First-principles data

With HSE, we obtain for the (010) surface of Hg2Zn3Te5 (space group Cm) (6.6 Å film) an ionization potential of 5.58 eV. With HISS, we obtain for Fe substituting for Zn in Cu2ZnSnS4 (space group I-42m) (1 in 4) a theoretical widest gap near the Fermi level of 1.923 eV, a theoretical gap between filled and empty levels of 1.923 eV, a net spin moment of the cell of 4 μB and a largest spin moment on one atom of 3.578 μB. Calculations on neutral Cl on the Co site (Cl_{Co}) in a sheet of CoCl3 (cobaltic chloride) (32-atom supercell) with HSE yield an electron affinity of 6.45 eV. Calculations on B substituting for C (site 2 of 2) in Hf5Ga2C3 (space group C2/m) (1 in 9) with r²SCAN yield a lattice constant a of 5.711 Å, a lattice constant b of 3.298 Å, a lattice constant c of 16.71 Å, a mean distance from the doped site to its 6 nearest neighbours of 2.327 Å and a change in volume per atom of 0.907 %.